We ran r2SCAN+rVV10//rev-vdW-DF2 on the reaction HCHO* → CH2* + O* on Ni/Si-terminated NiSi(111) (remark: not checked against measurements) and found that its reaction energy (each species adsorbed separately) is -1.28 eV.
We ran optB88-vdW//r2SCAN+rVV10 on the reaction Mo(NMe2)3* + H2 → MoH(NMe2)2* + HNMe2 on amorphous Si3N4 with 4.3 NH2 and 4.3 NH per nm², carrying the product of N-H* + Mo(NMe2)4 → N-Mo(NMe2)3* + HNMe2 (1.16 nm² cell) (remark: not checked against measurements; a structure isn't fully relaxed; its edge-sharing tetrahedra may be unusually reactive; one patch of a glass that a learned potential made; the reference surface relaxed to a lower form; the slab has a lower form) and found that its reaction energy (from the separated reactants to the adsorbed products) is 0.47 eV, its reaction energy (from the separated reactants to the separated products) is 1.08 eV and its desorption energy of the gaseous product is 0.62 eV.
We ran r2SCAN+rVV10//rev-vdW-DF2 on SiH₃F* ⟶ SiH₃* + F* at the Ni-terminated (100) facet of δ-phase Ni₂Si (lattice constants b < a < c) (remark: not checked against measurements) and found that its reaction energy (each species adsorbed separately) is 0.18 eV.
We ran r2SCAN+rVV10//rev-vdW-DF2 on the reaction Al(Me-amd)* → Al* + Me-amd* on Ru(10-11) (Me-amd: N,N'-dimethylacetamidinate) (remark: this method puts whole depositions too far uphill) and found that its reaction energy (each species adsorbed separately) is -0.19 eV.
When the reaction Mo(NMe2)4 → C8H23MoN4* + H* (by C-H scission; Mo(NMe2)4 = tetrakis(dimethylamido)molybdenum) on clean Cu(111) surface (0.88 nm² cell) is calculated with RPBE//r2SCAN+rVV10 (remark: not checked against measurements), the reaction energy (from the separated reactants to the adsorbed products, with the surface annealed) is 2.44 eV.
We ran ωB97M-V//r2SCAN+rVV10 on the etch step (*O)3Si(OH) + HCl(g) + H2O(g) → (*O)3SiCl + H2O(g) + H2O(g) (HCl replacing OH, with H2O as the proton's relay) on amorphous SiO₂ with an OH coverage of 4.1 nm⁻² (at a site where one Si atom starts bonded to O at 1.59, O at 1.61, O at 1.64, O at 1.65 Å, 1.45 nm² cell) (remark: not checked against measurements; one patch of a glass that a learned potential made; one site of one small amorphous model; the surface is metastable, as it has a lower form) and found that its reaction energy (from the separated reactants to the separated products) is 0.44 eV, its reaction energy (from the separated reactants to the separated products, at the best site found) is 0.40 eV, its reaction energy (from the separated reactants to the adsorbed products, before desorption) is -0.28 eV and its desorption energy of both gaseous products is 0.72 eV.
When CNH₂* dissociation to NH₂* + C* over the Si-terminated C54-TiSi₂(111) slab is calculated with optB88-vdW//rev-vdW-DF2 (remark: not checked against measurements; the surface itself rearranges), the reaction energy (each species adsorbed separately) is -1.10 eV.
We ran r2SCAN+rVV10//rev-vdW-DF2 on Mo(CH₃C(CH₂)(CH₃)N)* → Mo* + CH₃C(CH₂)(CH₃)N* on Mo(111) (remark: this method puts whole depositions too far uphill) and found that its reaction energy (each species adsorbed separately) is 0.24 eV.
We ran optB88-vdW//r2SCAN+rVV10 on the reaction [C6H13S]* + MoO2Cl2 → Cl* + [C6H13S]MoO2Cl at a full inhibitor layer of hexanethiol (bound by HexSH + OH* → C6H13S* + H2O; 4.5 per nm²) on amorphous Al₂O₃ with 7.2 OH/nm² (1.11 nm² cell) (remark: not checked against measurements; one patch of a glass that a learned potential made; the slab has a lower form) and found that its reaction energy (from the separated reactants to the adsorbed products) is -0.40 eV.
When Ta(NH₂)* + HI* formation from Ta(NH₂)(HI)* on the (101̄1) plane of ε-TaN with a terminating N layer is calculated with r2SCAN+rVV10//rev-vdW-DF2 (remark: this method puts whole depositions too far uphill), the reaction energy (each species adsorbed separately) is -0.17 eV.
When OH(ads) → H(ads) + O(ads) on Rh(111) with 11.9 O atoms per nm² preadsorbed (1.01 nm² cell) is calculated with RPBE//rev-vdW-DF2 (remark: not checked against measurements), the reaction energy (each species adsorbed separately) is 0.64 eV.
We ran r2SCAN+rVV10 on the reaction Si-F + HBr → Si-Br + HF of one molecule with one Si-F bond in FSG (SiOF) with 7 at.% F (modeled as Si₃₆F₈O₆₈) (at one 1.58 Å bond picked as typical, with the attacked Si bonded to F at 1.58, O at 1.60, O at 1.62 and O at 1.62 Å, and the leaving F to 1 Si) (remark: this method missed its lab check on reaction energies; the glass is a bond-switching model) and found that its reaction energy (from the free gas and the empty glass, with the by-product removed to the gas, negative if favourable) is 0.81 eV.
We ran r2SCAN+rVV10//rev-vdW-DF2 on the dissociation step *CCCCC → *CCCC + *C on the (111) facet of Ir (remark: not checked against measurements) and found that its reaction energy (each species adsorbed separately) is -0.38 eV.
When the reaction Ni(CO)3* → Ni(CO)2* + CO* on Al/Ni-terminated NiAl(110) precovered with 5.3 Al(CH3) per nm² (0.94 nm² cell) is calculated with optB88-vdW//rev-vdW-DF2 (remark: this method puts whole depositions too far uphill), the reaction energy (each species adsorbed separately) is -0.77 eV.
When the reaction Ti(N(CH3)2)(NH2)(Cp)* + H* → Ti(NH2)(Cp)* + HN(CH3)2* on N/Ti-terminated TiN(100) is calculated with RPBE//rev-vdW-DF2 (remark: this method puts whole depositions too far uphill), the reaction energy (each species adsorbed separately) is 0.04 eV.
When loss of one F atom from adsorbed TaF₂ to the surface, forming TaF* and F*, on Si-terminated TaSi₂(101̄2) is calculated with rev-vdW-DF2 (remark: this method puts whole depositions too far uphill), the reaction energy (each species adsorbed separately) is -0.11 eV.